First-principles data

crystal  symmetry  functional  remark  energy of mixing from HgGaAlS3Se and HgGaAlTe3Se in the P1 structure [meV/atom]
AlGaHgSSeTe2  P1, No. 1  HSE06  doubtful: it includes the strain energy of another functional's geometry  12.26